Simulation summary

RPBE gives Ti11B24As (R-3m) (compare: mixture) a band gap in RPBE of 0.00 eV. RPBE gives La2Ni2Ge (Immm) (compare: mixture) a band gap in RPBE of 0.00 eV.